DFT results

With HSE06+D3(BJ), we obtain for C16H6Cl2N4 (P21/c) (at 6 GPa) a calculated smallest direct gap of 2.071 eV and a hole mass (harmonic mean over directions) of 1.768 m_e. Measurements on unstrained CdTe (F-43m) find a band gap of 1.47 eV (direct). Calculations on cinnabar CdTe (P3121) (+4.5% shear strain between [11-20] and [1-100]) with AM05 (remark: doubtful: the gap is so narrow that the bands may be crossed or inverted) yield a calculated smallest direct gap of 0.224 eV.